{"compound": "Mo1 Nb4 Ta2", "space_group": "P-1, triclinic", "method": "r²SCAN", "hyperbolic bandwidth [eV]": 0.00, "average interband ε₂ between 800 and 2500 nm": 27}
{"compound": "Ca6Pd5Pt", "space_group": "Cmmm", "method": "r²SCAN", "interband part of Im ε(ω) at a photon energy of 0.5 eV": 43, "interband part of Im ε(ω) at a photon energy of 0.75 eV": 45, "interband part of Im ε(ω) at a photon energy of 1 eV": 62, "interband part of Im ε(ω) at a photon energy of 1.25 eV": 34, "interband part of Im ε(ω) at a photon energy of 1.5 eV": 18, "interband part of Im ε(ω) at a photon energy of 2 eV": 8.2}
{"compound": "Ca1 F6 Pd1", "space_group": "P-31c, trigonal", "method": "r²SCAN", "bulk/shear modulus ratio": 1.80, "longitudinal sound velocity [km s⁻¹]": 3.41, "vt [km s⁻¹]": 1.93, "average acoustic velocity [km s⁻¹]": 2.14, "Debye temperature (ΘD) [K]": 264, "minimum lattice thermal conductivity κ_min [W/mK]": 0.69}
{"compound": "Bi3 Co1 O6", "space_group": "Cmc21, orthorhombic", "method": "r2SCAN+U", "cell volume per atom [Å^3/atom]": 15.4}
{"compound": "anhydrite (CaSO4)", "space_group": "Cmcm", "method": "HSE06", "calculated Eg (direct) [eV]": 8.60, "calculated band gap including spin-orbit coupling [eV]": 8.09}
{"compound": "Al4 Cd1 S1 Sb4", "space_group": "R3m, rhombohedral", "method": "GW (G0W0@r2SCAN)", "calculated Eg (direct) [eV]": 1.56, "quasiparticle renormalization factor Z at the VBM": 0.78, "quasiparticle residue at the bottom of the conduction band": 0.79, "calculated band gap including spin-orbit coupling [eV]": 1.36, "calculated Eg^dir (with SOC) [eV]": 1.36}
{"compound": "Ag1 F6 Fr1", "space_group": "R-3m, rhombohedral", "method": "HSE06", "calculated Eg (direct) [eV]": 3.69, "calculated band gap including spin-orbit coupling [eV]": 2.91, "calculated Eg^dir (with SOC) [eV]": 2.98}
{"compound": "Cu5 In7 Y1", "space_group": "Imm2, orthorhombic", "method": "r²SCAN", "n(In 5p) per atom summed over filled states": 2.3, "EF-referenced center of mass of the occupied In 5p partial DOS [eV]": -3.85}